First-principles data

- skippenite (Bi$_2$Se$_2$Te): GFN1-xTB (tight binding) shear modulus (Hill average) 14.71 GPa, Young's modulus (Hill average) 39.04 GPa, energy relative to the Pm structure -5.39 meV/atom, Poisson's ratio (Hill average) 0.327
- SnGeBi4Se8 (space group R3m): PBEsol hole mass (harmonic mean over directions) 0.663 m_e, median energy of the optical transitions 2.431 eV
- Y$_2$PbSi (space group Amm2, #38), with the lattice vectors of Y$_2$SiGe: MACE-MPA-0 (machine-learned potential) shear modulus (Hill average) 53.64 GPa, Young's modulus (Hill average) 140.4 GPa, Poisson's ratio (Hill average) 0.309, longitudinal speed of sound in a polycrystal 5.036 km/s, transverse speed of sound in a polycrystal 2.647 km/s, elastic Debye temperature 312.6 K
- PdNiSi (space group P4/nmm, #129): SevenNet-l3i5 (machine-learned potential) volume 12.9 Å³ per atom
- Mg$_6$SnO$_8$ (space group Fm-3m, #225), +1.5% (001) biaxial strain, out-of-plane dimension fixed: r²SCAN energy relative to the unstrained cell 4.133 meV/atom, mean in-plane stress, positive in tension 4.566 GPa
- rhombohedral potassium niobium oxide (space group R3m, #160), -3% (11-20) biaxial strain: HSE06 theoretical band gap 3.47 eV
- SrN$_6$ (space group P2$_1$/m, #11), +1.5% strain along [100], no Poisson relaxation: r²SCAN onset of strong absorption (10 per μm) 4.752 eV, reflectance at 589 nm 11.55 %, refractive index at 589 nm 2.029, extinction coefficient at 589 nm 0.000, refractive index at 193 nm 1.026, extinction coefficient at 193 nm 2.526
- Sc$_2$CuAgO$_4$ (space group C2/m, #12), pressure: 4.5 GPa: WC theoretical smallest direct gap 2.386 eV
- FeInF$_6$ (space group R-3m, #166): PBEsol (remark: not the ground state) density of states within about 0.2 eV of the Fermi level 0.152 states/eV per atom, spin polarisation near the Fermi level 86.06 %, largest spin moment on one atom 3.922 μB
- Cd$_3$Zn$_4$S$_3$Te$_4$ (space group R3m, #160): PET-OMat-S (machine-learned potential) lowest optical phonon at the zone centre (negative if imaginary) 19.44 cm⁻¹
- Ba2RuHgN (space group P4/mmm, no. 123): r²SCAN energy of formation -0.49 eV per atom
- HfRhP (space group Pnma), -1.5% biaxial strain in the (001) plane: HSE03 volume 14.6 Å³ per atom
- LaScAl$_2$O$_6$ (space group Imm2, #44): vdW-DF hole mass (harmonic mean over directions) 1.148 m_e
- CsRbSn$_2$O$_3$ (space group R-3m, #166): LDA lowest optical phonon at the zone centre (negative if imaginary) -42.61 cm⁻¹
- chalcopyrite magnesium silicon arsenide, -4.5% (100) biaxial strain, out-of-plane dimension fixed: PBEsol onset of strong absorption (10 per μm) 2.340 eV, reflectance at 589 nm 36.72 %, refractive index at 589 nm 4.073, extinction coefficient at 589 nm 0.100, refractive index at 193 nm 1.473, extinction coefficient at 193 nm 2.528
- ordered Cd$_{0.625}$Hg$_{0.375}$S (space group P3m1, #156), +1.6% (11-20) biaxial strain: Stillinger-Weber (force field) energy relative to the unstrained cell 4.878 meV/atom, mean in-plane stress, positive in tension 1.930 GPa
- cubic CaVO$_3$ (space group Pm-3m, #221): MACE-MPA-0 (machine-learned potential) volume 11.5 Å³ per atom
- MgMnSe$_2$ (space group P4/mmm, #123), pressure: 10 GPa: PBEsol (remark: not the ground state) change in volume -12.23 %
- C$_6$H$_6$N$_2$O$_2$Te (space group P-1, #2): MACE-MPA-0+D3(BJ) (machine-learned potential) shear modulus (Hill average) 7.18 GPa, Young's modulus (Hill average) 18.91 GPa, Poisson's ratio (Hill average) 0.316
- Zr3Ni4Ge2Si2 (space group Immm), +2% biaxial strain in the (010) plane: HSE06 theoretical band gap 0.00 eV
- mercuric telluride (space group F-43m, #216): PET-OMat-S+D3(BJ) (machine-learned potential) energy relative to the P42/mnm structure -50.20 meV/atom
- TiNb$_2$Ru$_4$Al (space group R3m, #160), ordered R3m structure with 25% unlike-atom pairs: HSE06 density of states within about 0.4 eV of the Fermi level 0.366 states/eV per atom
- molybdenum trisulphide (space group Pbcn, #60): PBEsol density 3.391 g/cm³, mean distance to the nearest neighbour 2.157 Å, lattice constant a 8.143 Å, lattice constant b 11.34 Å, lattice constant c 8.148 Å, mean distance from the S site to its first shell of neighbours 2.215 Å
- Mo$_2$RhAl (space group P4/mmm, #123): r2SCAN+rVV10 energy of formation -0.16 eV per atom
- Ag3Mn3VS8 (space group R-3m), +0.75% biaxial strain in the (0001) plane: PBEsol volume 17.0 Å³ per atom
- C$_4$H$_{12}$F$_4$O$_2$Se$_2$Sn$_2$ (space group P-1, #2): HLE16 theoretical band gap 4.22 eV
- ordered Ba$_{1.5}$Ca$_{0.5}$HfO$_4$ (space group P-3m1, #164), with the lattice vectors of Ba$_3$CaGe$_2$O$_8$: HSE06 theoretical smallest direct gap 5.473 eV
- LaAu$_2$GeSb (space group P4/nmm, #129): r²SCAN density 10.45 g/cm³, mean distance to the nearest neighbour 2.808 Å, lattice constant a 4.684 Å, mean distance from the Au site to its first shell of neighbours 2.682 Å
- As$_3$N$_5$ (space group C2/c, #15): PBEsol bulk modulus 86 GPa
- Cd2Zn3Se3Te2 (space group Cm): HSE06 mean distance from the Cd site to its 4 nearest neighbours 2.714 Å
- Ca6Cd2N (space group Fm-3m), +1% biaxial strain in the (111) plane, other dimensions held: r²SCAN density of states within about 0.2 eV of the Fermi level 0.714 states/eV per atom, energy relative to the unstrained cell 1.404 meV/atom, mean in-plane stress, positive in tension 0.774 GPa
- Ba$_2$BiNbO$_6$ (space group C2/m, #12): r²SCAN (remark: doubtful: it includes the strain energy of another functional's geometry) energy of formation -2.68 eV per atom